DFT results

According to PET-OMat-S (machine-learned potential), MgMnZnN3 (space group Cc) ((100) biaxial strain, ε = +1.2%) has an atomic volume of 11.9 Å³/atom.
According to PBE+D3, In3NP2 (space group P3m1) (remark: doubtful: it includes the strain energy of another functional's geometry) has a ΔHf of -0.02 eV atom⁻¹.